First-principles data

amorphous Al$_2$O$_3$ film on amorphous SiO$_2$, O vacancy (charge +1; spin moment 1 μB; 2.6 Å into the amorphous Al2O3 from the interface; nearest its centre are Al at 1.8 Å, O at 2.0 Å and O at 2.3 Å) in a stack
functional: PBEsol on HSE06 geometries
remark: atoms' shifts narrowly missed their lab check; one small model of the interface
initial-state contribution to the defect-induced Al 2p binding-energy shift of an atom 2.9 Å from the defect's center: 1.02 eV
initial-state contribution to the defect-induced O 1s binding-energy shift of an atom 2.9 Å from the defect's center: 0.73 eV
initial-state contribution to the defect-induced Al 2p binding-energy shift of an atom 3.0 Å from the defect's center: 0.80 eV
initial-state contribution to the defect-induced O 1s binding-energy shift of an atom 3.0 Å from the defect's center: 0.10 eV
initial-state contribution to the defect-induced O 1s binding-energy shift of an atom 3.1 Å from the defect's center: 0.68 eV
defect-induced ΔE$_B$(O 1s) (initial state, one atom 3.2 Å from the defect center, lower of 2 distinct values there): 0.48 eV